compound; case; method; computed pre-reaction bandgap of the thin slab with surface states [eV]; slab valence band maximum (VBM) including surface states, relative to vacuum, before reaction [eV]; E_LUMO (slab, before reaction, vs. vacuum) [eV]; computed energy gap E_g of the thin slab with its surface states at the transition state [eV]; computed thin-slab energy gap with the products still on the surface, taking surface states into account [eV]
α-cristobalite SiO2(101) with 4.9 Si-CH3 per nm²; etch step (*O)3Si(CH3) + HCl(g) → (*O)2SiCl(CH3) + *OH (HCl breaking the Si-O back bond), 1.63 nm² cell; HSE06-D3(BJ)//r2SCAN+rVV10; 7.37; -8.13; -0.77; 6.61; 7.11